DFT results

Formula  Space group  Case  Functional  Result
Rb2Se5  C2/m  -  PBEsol  calculated band gap 0.68 eV
Ag2CuF8Sr  I-4  -  PBEsol+DMFT  calculated band gap 0.00 eV
Au3Ba2  R-3m  -  MACE-MPA-0 (machine-learned potential)  bulk modulus 32 GPa
Zr4BN3  Pm-3m  at 2 GPa  r²SCAN  calculated band gap 0.00 eV